DFT results

r2SCAN+rVV10 run on Au3MgBa2Sb4 in #115 finished: mean Bader basin volume (Ba) = 27.5 Å³, mean Bader basin volume (Mg) = 7.5 Å³, mean Bader basin volume (Au) = 27.1 Å³, mean Bader basin volume (Sb) = 31.3 Å³